DFT results

Crystal & Case & Theory & Remark & Result \\
\hline
W diffusion along the Σ17 (530)[001] symmetric tilt grain boundary in bcc Mo & - & DFT (PBEsol) & the same calculation in r2SCAN missed its lab check & Q along [001] (formation + migration) 2.68 eV; Q along [3-50] (formation + migration) 3.08 eV \\
Pt diffusion in bulk hcp Ru & - & RPBE & the same calculation in r2SCAN missed its lab check & Q = E_f + Em (E_f = 0 if no defect must form) 4.68 eV \\
O grain-boundary diffusion in fcc Au along the Σ5 (310)[001] symmetric tilt boundary & - & RPBE & the same calculation in r2SCAN missed its lab check & Q along [001] (formation + migration) 0.30 eV; Q along [1-30] (formation + migration) 0.50 eV; minimum activation energy over directions, referenced to bulk diffusion -0.26 eV; activation energy in the easiest direction minus the bulk value, plus the segregation energy -0.77 eV \\
Pd diffusion along the Σ11 (113)[1-10] symmetric tilt grain boundary in fcc Cu & - & r2SCAN meta-GGA & this method missed its lab check & Q along [1-10] (formation + migration) 1.38 eV; Q along [33-2] (formation + migration) 1.85 eV; minimum activation energy over directions, referenced to bulk diffusion -0.69 eV; activation energy in the easiest direction minus the bulk value, plus the segregation energy -0.82 eV \\
Sn grain-boundary diffusion in fcc Rh along the Σ5 (310)[001] symmetric tilt boundary & - & DFT (PBEsol) & the same calculation in r2SCAN missed its lab check; may depend on the cell's width & Q along [1-30] (formation + migration) 2.08 eV; minimum activation energy over directions, referenced to bulk diffusion -1.67 eV; activation energy in the easiest direction minus the bulk value, plus the segregation energy -2.31 eV \\
C diffusion along the Σ5(310)[001] symmetric tilt GB in bcc W & - & r2SCAN meta-GGA & this method missed its lab check & Q along [001] (formation + migration) 2.00 eV; Q along [1-30] (formation + migration) 2.06 eV; minimum activation energy over directions, referenced to bulk diffusion 0.39 eV; activation energy in the easiest direction minus the bulk value, plus the segregation energy -2.49 eV \\
Cu diffusion along the coincidence interface of Ru(0001) with N-terminated wurtzite AlN(000-1) & matched at 4:3 surface cells, rotated by 30°, AlN strained by 0.5% and 0.5% & RPBE & the same calculation in r2SCAN missed its lab check; an idealized interface & Q along [2-1-10] (formation + migration) 2.76 eV; Q along [01-10] (formation + migration) 2.76 eV; minimum activation energy over directions, referenced to bulk diffusion -1.68 eV; activation energy in the easiest direction minus the bulk value, plus the segregation energy -2.32 eV \\
diffusion of Fe along the boundary of a Σ7 (321)[-111] symmetric tilt bicrystal of fcc Al & - & r2SCAN meta-GGA & this method missed its lab check & Q along [-111] (formation + migration) 1.58 eV; Q along [1-45] (formation + migration) 1.58 eV \\
Cl diffusion along the coincidence interface of Cu(111) with Al-terminated wurtzite AlN(0001) & matched at 13:9 surface cells, rotated by 13.9°, AlN strained by -2.2% and -2.2% & RPBE & the same calculation in r2SCAN missed its lab check; an idealized interface; may depend on the cell's width & Q along [-101] (formation + migration) 1.62 eV; Q along [1-21] (formation + migration) 1.62 eV; minimum activation energy over directions, referenced to bulk diffusion 0.38 eV; activation energy in the easiest direction minus the bulk value, plus the segregation energy -1.37 eV \\
Zr diffusion along the coincidence interface of Mo(001) with TiN(001) & matched at 8:9 surface cells, rotated by 45°, TiN strained by -0.7% and -0.7% & r2SCAN meta-GGA & this method missed its lab check; an idealized interface & Q along [010] (formation + migration) 3.34 eV; Q along [-100] (formation + migration) 3.34 eV; minimum activation energy over directions, referenced to bulk diffusion -1.00 eV; activation energy in the easiest direction minus the bulk value, plus the segregation energy -2.53 eV \\
Pt diffusion along the coincidence interface of Cu(111) with β-Si3N4(0001) & matched at 9:1 surface cells, rotated by 0°, Si3N4 strained by -0.3% and -0.3% & RPBE & the same calculation in r2SCAN missed its lab check; an idealized interface & Q along [-101] (formation + migration) 1.84 eV; Q along [1-21] (formation + migration) 1.84 eV \\
Ru diffusion along the coincidence interface of Rh(111) with N-terminated TiN(111) & matched at 16:13 surface cells, rotated by 13.9°, TiN strained by -0.4% and -0.4% & RPBE & the same calculation in r2SCAN missed its lab check; an idealized interface & Q along [-101] (formation + migration) 2.18 eV; Q along [1-21] (formation + migration) 2.18 eV \\